First-principles data

When AlFeRuCr (F-43m, #216) is calculated with PBEsol, the R(589 nm) is 66.67 %, the index of refraction at 589 nm is 5.032 and the index of refraction at 193 nm is 1.011.